First-principles data

compound  case  theory  remark  result
native oxide of tungsten, modeled as amorphous WO<sub>3</sub> with 4.1 OH per nm²  reaction O-H* + Ru(tmm)(CO)3 → O-Ru(CO)3(tmm·H)* (Ru(tmm)(CO)3 = tricarbonyl(trimethylenemethane)ruthenium), lateral cell area 1.46 nm², under 10 Pa of gas  transition-state theory on optB88-vdW//r2SCAN+rVV10  r2SCAN+rVV10 missed its lab check on sticking probabilities; one patch of a glass that a learned potential made  Arrhenius activation energy for reaction from the adsorbed state (250 °C) 0.86 eV; base-10 logarithm of the unimolecular rate constant from the adsorbed state in s⁻¹ at 250 °C 4.3; log10 k<sub>r</sub> (reverse reaction, k<sub>r</sub> in s⁻¹) at 250 °C 1.9; log10 of the one-way (forward) rate per site in s⁻¹ at 250 °C, with no reverse reaction -1.6
clean (110) surface of tungsten  reaction TaCl5 → TaCl4* + Cl* at a full inhibitor layer of (dimethylamino)trimethylsilane (bound by SiMe3(NMe2) → SiC5H14N* + ½ H2; 2.0 per nm²), less one molecule per cell,, lateral cell area 1.48 nm², under 10 Pa of gas  transition-state theory on rev-vdW-DF2//r2SCAN+rVV10  not checked against measurements; with estimated vibrations  Arrhenius activation energy for reaction from the adsorbed state (400 °C) 0.89 eV; base-10 logarithm of the unimolecular rate constant from the adsorbed state in s⁻¹ at 400 °C 6.6; log10 k<sub>r</sub> (reverse reaction, k<sub>r</sub> in s⁻¹) at 400 °C 4.6; log10 of the one-way (forward) rate per site in s⁻¹ at 400 °C, with no reverse reaction 4.0
amorphous SiO<sub>2</sub> with 4.1 OH/nm²  reaction O-H* + Mo(NtBu)2(NMe2)2 → O-Mo(NtBu)2(NMe2)* + HNMe2 (Mo(NtBu)2(NMe2)2 = bis(tert-butylimido)bis(dimethylamido)molybdenum) at a full inhibitor layer of (dimethylamino)trimethylsilane (bound by SiMe3(NMe2) + H* → SiC3H9* + C2H7N; 2.8 per nm²), less one molecule per cell,, lateral cell area 1.45 nm², under 10 Pa of gas  transition-state theory on optB88-vdW//r2SCAN+rVV10  not checked against measurements; one patch of a glass that a learned potential made; the slab has a lower form; with estimated vibrations  Arrhenius activation energy for reaction from the adsorbed state (250 °C) 0.14 eV; base-10 logarithm of the unimolecular rate constant from the adsorbed state in s⁻¹ at 250 °C 9.9; log10 k<sub>r</sub> (reverse reaction, k<sub>r</sub> in s⁻¹) at 250 °C 8.6; log10 of the fraction of impinging molecules that react at 250 °C -0.8
amorphous Al<sub>2</sub>O<sub>3</sub> with 7.2 OH/nm²  reaction [C2H5O]* + MoOCl4 → Cl* + [C2H5O]MoOCl3 at a full inhibitor layer of ethanol (bound by EtOH + OH* → C2H5O* + H2O; 5.4 per nm²), lateral cell area 1.11 nm², under 10 Pa of gas  transition-state theory on rev-vdW-DF2//r2SCAN+rVV10  not checked against measurements; from a constrained structure, not a true saddle; one patch of a glass that a learned potential made; the slab has a lower form; with estimated vibrations  Arrhenius activation energy for reaction from the adsorbed state (400 °C) 0.43 eV; base-10 logarithm of the unimolecular rate constant from the adsorbed state in s⁻¹ at 400 °C 9.6; log10 k<sub>r</sub> (reverse reaction, k<sub>r</sub> in s⁻¹) at 400 °C 7.9; log10 of the fraction of impinging molecules that react at 400 °C -4.4
amorphous TiO<sub>2</sub> with 4.1 OH/nm²  reaction [C6H6N]* + MoO2Cl2 → Cl* + [C6H6N]MoO2Cl at a full inhibitor layer of aniline (bound by aniline + OH* → C6H6N* + H2O; 2.7 per nm²), less one molecule per cell,, lateral cell area 1.46 nm², under 10 Pa of gas  transition-state theory on rev-vdW-DF2//r2SCAN+rVV10  not checked against measurements; a higher saddle may lie on the way; an unconfirmed saddle; one patch of a glass that a learned potential made; with estimated vibrations  Arrhenius activation energy for reaction from the adsorbed state (400 °C) 0.66 eV; base-10 logarithm of the unimolecular rate constant from the adsorbed state in s⁻¹ at 400 °C 8.3; log10 k<sub>r</sub> (reverse reaction, k<sub>r</sub> in s⁻¹) at 400 °C 9.1; log10 of the fraction of impinging molecules that react at 400 °C -0.9
amorphous Ta<sub>2</sub>O<sub>5</sub> with 4.7 OH/nm²  reaction O-H* + HfCl4 → O-HfCl3* + HCl at a full inhibitor layer of ethanol (bound by EtOH + OH* → C2H5O* + H2O; 4.7 per nm²), less one molecule per cell,, lateral cell area 1.27 nm², under 10 Pa of gas  transition-state theory on rev-vdW-DF2//r2SCAN+rVV10  not checked against measurements; one patch of a glass that a learned potential made; the slab has a lower form; with estimated vibrations  Arrhenius activation energy for reaction from the adsorbed state (250 °C) 0.25 eV; base-10 logarithm of the unimolecular rate constant from the adsorbed state in s⁻¹ at 250 °C 10.7; log10 k<sub>r</sub> (reverse reaction, k<sub>r</sub> in s⁻¹) at 250 °C 8.4; log10 of the fraction of impinging molecules that react at 250 °C 0.0
a-Si<sub>3</sub>N<sub>4</sub> with 4.3 NH<sub>2</sub>/nm² and 4.3 NH/nm²  reaction Si(OH)(OtBu)3 → C12H27O4Si* + H* (by O-H scission, opening one of the surface's Si-N bonds; Si(OH)(OtBu)3 = tris(tert-butoxy)(hydroxy)silane), lateral cell area 1.16 nm², under 10 Pa of gas  transition-state theory on HSE06-D3(BJ)//r2SCAN+rVV10  r2SCAN+rVV10 missed its lab check on sticking probabilities; a lower path may exist; crowded by its periodic images; its edge-sharing tetrahedra may be unusually reactive; one patch of a glass that a learned potential made; the slab has a lower form  Arrhenius activation energy for reaction from the adsorbed state (250 °C) 0.96 eV; base-10 logarithm of the unimolecular rate constant from the adsorbed state in s⁻¹ at 250 °C 3.3; log10 k<sub>r</sub> (reverse reaction, k<sub>r</sub> in s⁻¹) at 250 °C 1.2; log10 of the one-way (forward) rate per site in s⁻¹ at 250 °C, with no reverse reaction 2.2
model native oxide of Mo: a-MoO<sub>3</sub>, 4.1 OH nm⁻²  reaction O-H* + Ru(tmm)(CO)3 → O-Ru(CO)3(tmm·H)* (Ru(tmm)(CO)3 = tricarbonyl(trimethylenemethane)ruthenium) at a full inhibitor layer of 3-hexyne (bound by hexyne + H* → C6H11*; 2.7 per nm²), less one molecule per cell,, lateral cell area 1.46 nm², under 10 Pa of gas  transition-state theory on r2SCAN+rVV10  not checked against measurements; a surface atom is drawn up, over an unknown barrier; an unconfirmed saddle; one patch of a glass that a learned potential made; with estimated vibrations  Arrhenius activation energy for reaction from the adsorbed state (250 °C) 1.65 eV; log10(ν / s⁻¹) of the reaction out of the adsorbed state at 250 °C 12.7; base-10 logarithm of the unimolecular rate constant from the adsorbed state in s⁻¹ at 250 °C -3.2; log10 k<sub>r</sub> (reverse reaction, k<sub>r</sub> in s⁻¹) at 250 °C 1.2; log10 of the one-way (forward) rate per site in s⁻¹ at 250 °C, with no reverse reaction -10.1